First-principles data

Crystal  Symmetry  Case  Method  Mean distance from Li to 4 Si neighbours (for the defect's Li, 64-site cell, one k-point) [Å]
diamond cubic Si  Fd-3m  point defect Li_i, +1 charge state, Td symmetry  HSE06 at r²SCAN's lattice  2.437